Simulation summary

Compound; Space group; Case; Theory; Energy relative to the unstrained structure [meV per atom]; Mean in-plane stress σ_∥ (positive = tensile) [GPa]
CeZnPO; #166; (10-10) biaxial strain, ε = +0.75%; MACE-MPA-0 (machine-learned potential); 1.068; 1.274